{"formula": "ThFe4Al8", "sg": "I4/mmm", "case": "(211) surface", "xc": "r2SCAN", "surface energy σ [J m-2]": 1.84}
{"formula": "Ga2Ta3N", "sg": "P4132", "case": "(211)-oriented surface", "xc": "r2SCAN", "surface energy σ [J m-2]": 2.11}
{"formula": "Cd4GeSe6", "sg": "Cc", "case": "(11-2) surface", "xc": "r2SCAN+rVV10", "surface energy σ [J m-2]": 0.49}
{"formula": "AlNi2Ca", "sg": "P63/mmc", "case": "(0001)-oriented surface, without spin polarization", "xc": "r2SCAN", "surface energy σ [J m-2]": 1.07}
{"formula": "IrNiMg", "sg": "Imma", "case": "(013)-oriented surface", "xc": "r2SCAN", "surface energy σ [J m-2]": 1.92}
{"formula": "MgK4Br6", "sg": "R-3c", "case": "(10-11)-oriented surface", "xc": "r2SCAN+rVV10", "surface energy σ [J m-2]": 0.29}
{"formula": "Bi11PbF36", "sg": "C2", "case": "(310)-oriented surface", "xc": "r2SCAN", "surface energy σ [J m-2]": 0.45}
{"formula": "DyHg3", "sg": "P63/mmc", "case": "(10-10) surface", "xc": "r2SCAN", "surface energy σ [J m-2]": 0.63}
{"formula": "ZrSnSe3", "sg": "Pnma", "case": "(102) surface", "xc": "r2SCAN+rVV10", "surface energy σ [J m-2]": 0.27}
{"formula": "Cu2GeSe3", "sg": "Cc", "case": "(13-1)-oriented surface", "xc": "r2SCAN", "surface energy σ [J m-2]": 0.39}
{"formula": "SnTl6Br8", "sg": "R-3", "case": "(02-21)-oriented surface", "xc": "r2SCAN+rVV10", "surface energy σ [J m-2]": 0.23}
{"formula": "In4Sb3Se", "sg": "I-42m", "case": "(111)-oriented surface", "xc": "r2SCAN+rVV10", "surface energy σ [J m-2]": 0.41}
{"formula": "V2Ti3Si3", "sg": "P63/mcm", "case": "(0001)-oriented surface", "xc": "r2SCAN", "surface energy σ [J m-2]": 2.30}
{"formula": "Mo8ZrSc15O48", "sg": "P1", "case": "(010)-oriented surface", "xc": "r2SCAN", "surface energy σ [J m-2]": 0.86}
{"formula": "CoBa2Ge2O7", "sg": "P-421m", "case": "(201)-oriented surface", "xc": "r2SCAN", "surface energy σ [J m-2]": 0.80}
{"formula": "Sr2Pd2Sb", "sg": "C2/c", "case": "(111) surface", "xc": "r2SCAN+rVV10", "surface energy σ [J m-2]": 0.98}
{"formula": "AlFe3Ta3Si5", "sg": "Immm", "case": "(101)-oriented surface", "xc": "r2SCAN", "surface energy σ [J m-2]": 2.40}
{"formula": "Ti8Al7LiN16", "sg": "P-1", "case": "(132)-oriented surface", "xc": "r2SCAN", "surface energy σ [J m-2]": 1.46}
{"formula": "InBi3Te6", "sg": "Cm", "case": "(40-1)-oriented surface", "xc": "r2SCAN+rVV10", "surface energy σ [J m-2]": 0.36}
{"formula": "KHTeOF4", "sg": "P21", "case": "(10-1)-oriented surface", "xc": "r2SCAN+rVV10", "surface energy σ [J m-2]": 0.21}
{"formula": "Ga2Zn3Ge3N8", "sg": "P-4", "case": "(111)-oriented surface", "xc": "r2SCAN", "remark": "may be polar", "surface energy σ [J m-2]": 2.42}
{"formula": "Y2PdIn", "sg": "Fm-3m", "case": "(331) surface", "xc": "r2SCAN", "surface energy σ [J m-2]": 1.01}
{"formula": "RhTa8", "sg": "R-3", "case": "(2-1-13)-oriented surface", "xc": "r2SCAN", "surface energy σ [J m-2]": 2.64}
{"formula": "ZnMg3O4", "sg": "Pm-3m", "case": "(110)-oriented surface", "xc": "r2SCAN", "surface energy σ [J m-2]": 1.62}